First-principles data

amorphous silicon oxyfluoride (SiOF) whose F atomic fraction is 7% (represented by Si36F8O68), reaction Si-F + H2 → Si-H + HF of one molecule with one Si-F bond, lowest-lying among such bonds considered by rev-vdW-DF2 on r²SCAN+rVV10 geometries (remark: barely checked against measurements; the glass is a bond-switching model; probably about 0.2 eV too low, to judge by coupled cluster on molecules) → ETS (vs. free gas + empty glass) 2.35 eV
clean (100)-oriented TiN surface, reaction [C2H5O]* + Mo(PhEt)2 → [C2H5O]Mo(PhEt)* + PhEt (Mo(PhEt)2 = bis(ethylbenzene)molybdenum) at a full inhibitor layer of ethanol (bound by EtOH → C2H5O* + ½ H2; 6.7 per nm²), 1.78 nm² periodic slab model by r²SCAN+rVV10 (remark: not checked against measurements; from a constrained structure, not a true saddle) → transition-state energy referenced to the reactants at infinite separation 2.71 eV
bare Ru(0001), reaction MoCl5 → MoCl4* + Cl* at a full inhibitor layer of bis(dimethylamino)dimethylsilane (bound by SiMe2(NMe2)2 → SiC6H17N2* + ½ H2; 1.9 per nm²), less one molecule per cell,, 1.57 nm² cell by rev-vdW-DF2//r²SCAN+rVV10 (remark: not checked against measurements) → transition-state energy referenced to the reactants at infinite separation -5.25 eV, activation barrier from the adsorbed state 0.11 eV, shift of the transition-state energy by the inhibitor, inhibited less uninhibited surface, each at its best site -0.17 eV, energy of the adsorbed products relative to the separated reactants -5.57 eV
a-Si3N4 surface bearing 4.3 NH2 groups and 4.3 NH groups per nm², reaction N-H* + HfCpCl3 → N-Hf(C5H5)Cl2* + HCl (HfCpCl3 = trichloro(cyclopentadienyl)hafnium) at a full inhibitor layer of acetic acid (bound by AcOH + NH2* → C2H3O2* + NH3; 4.3 per nm²), 1.16 nm² periodic slab model by r²SCAN+rVV10 (remark: not checked against measurements; its edge-sharing tetrahedra may be unusually reactive; one patch of a glass that a learned potential made; the slab has a lower form) → transition-state energy referenced to the reactants at infinite separation 0.78 eV, activation barrier from the adsorbed state 1.79 eV, shift of the transition-state energy by the inhibitor, inhibited less uninhibited surface, each at its best site 1.43 eV, net reaction energy with reactants and products at infinite separation 0.40 eV
amorphous TiO2 with 4.1 OH per nm², reaction O-H* + Ru(tmm)(CO)3 → O-Ru(CO)3(tmm·H)* (Ru(tmm)(CO)3 = tricarbonyl(trimethylenemethane)ruthenium) at a full inhibitor layer of (dimethylamino)trimethylsilane (bound by SiMe3(NMe2) + H* → SiC3H9* + C2H7N; 3.4 per nm²), less one molecule per cell,, 1.46 nm² cell by rev-vdW-DF2//r²SCAN+rVV10 (remark: not checked against measurements; one patch of a glass that a learned potential made) → transition-state energy referenced to the reactants at infinite separation 0.26 eV, activation barrier from the adsorbed state 0.78 eV, shift of the transition-state energy by the inhibitor, inhibited less uninhibited surface, each at its best site -0.10 eV, energy of the adsorbed products relative to the separated reactants -0.66 eV
amorphous Al2O3 surface with an OH density of 7.2 nm⁻², reaction O-[C3H9Si]* + MoOCl4 → O-MoOCl3* + [C3H9Si]Cl at a full inhibitor layer of (dimethylamino)trimethylsilane (bound by SiMe3(NMe2) + H* → SiC3H9* + C2H7N; 2.7 per nm²), less one molecule per cell,, 1.11 nm² periodic slab model by rev-vdW-DF2//r²SCAN+rVV10 (remark: not checked against measurements; one patch of a glass that a learned potential made; the slab has a lower form) → transition-state energy referenced to the reactants at infinite separation 0.29 eV, activation barrier from the adsorbed state 1.03 eV, energy of the adsorbed products relative to the separated reactants -1.10 eV, net reaction energy with reactants and products at infinite separation -0.58 eV
SiOCH model surface of methylated a-SiO2 (2.8 Si-CH3/nm², 1.4 OH/nm²), reaction O-H* + Hf(NMe2)4 → O-Hf(NMe2)3* + HNMe2 (Hf(NMe2)4 = tetrakis(dimethylamido)hafnium) at a full inhibitor layer of butylphosphonic acid (bound by BuPO3H2 + OH* → PC4H10O3* + H2O; 0.7 per nm²), 1.45 nm² periodic slab model by ωB97M-V//r²SCAN+rVV10 (remark: not checked against measurements; one patch of a glass that a learned potential made; the slab may have a lower form; the top may be a constrained point on the way into the layer) → transition-state energy referenced to the reactants at infinite separation -0.37 eV
amorphous HfO2 surface with an OH density of 6.7 nm⁻², reaction O-H* + HfCl4 → O-HfCl3* + HCl at a full inhibitor layer of hexanethiol (bound by HexSH + OH* → C6H13S* + H2O; 4.2 per nm²), less one molecule per cell,, 1.19 nm² periodic slab model by optB88-vdW//r²SCAN+rVV10 (remark: not checked against measurements; a higher saddle may lie on the way; an unconfirmed saddle; one patch of a glass that a learned potential made) → transition-state energy referenced to the reactants at infinite separation -1.19 eV, activation barrier from the adsorbed state 0.62 eV, shift of the transition-state energy by the inhibitor, inhibited less uninhibited surface, each at its best site 0.30 eV
clean C54-TiSi2(001), reaction RuCpEt(CO)2 → C9H9O2Ru* + H* (by C-H scission; RuCpEt(CO)2 = dicarbonyl(cyclopentadienyl)(ethyl)ruthenium), 1.57 nm² periodic slab model by optB88-vdW//r²SCAN+rVV10 (remark: r2SCAN+rVV10 missed its lab check on barriers; the slab has a lower form) → transition-state energy referenced to the reactants at infinite separation -1.70 eV
clean W(110) surface, reaction [C5H14NSi]* + HfCl4 → Cl* + [C5H14NSi]HfCl3* at a full inhibitor layer of (dimethylamino)trimethylsilane (bound by SiMe3(NMe2) → SiC5H14N* + ½ H2; 2.0 per nm²), 1.48 nm² periodic slab model by rev-vdW-DF2//r²SCAN+rVV10 (remark: not checked against measurements; the top may be a constrained point on the way into the layer) → transition-state energy referenced to the reactants at infinite separation 0.43 eV
clean Cu(111) surface, reaction SiH2I2 → SiHI2* + H*, 0.88 nm² periodic slab model by rev-vdW-DF2//r²SCAN+rVV10 (remark: r2SCAN+rVV10 missed its lab check on barriers) → transition-state energy referenced to the reactants at infinite separation -0.77 eV
hydrogenated amorphous silicon carbide (a-SiC:H, 42 at.% H, Si40C44H60 cell), reaction Si-Si + NH3 → Si-NH2 + H-Si of one molecule with one Si-Si bond, attack on one representative Si center with 1 H, 2 C and 1 Si neighbors, breaking its 2.21 Å bond to Si with 3 C and 1 Si neighbors at 88°, 100° and 115° to that bond by PBE0-D3(BJ) on r²SCAN+rVV10 geometries (remark: barely checked against measurements; the glass is a bond-switching model; other bonds change too; probably about 0.2 eV too low, to judge by coupled cluster on molecules; the attacked bond doesn't fully break) → ETS (vs. free gas + empty glass) 2.91 eV, activation barrier ΔE‡ referenced to the molecule's most stable precursor state at the bond 2.98 eV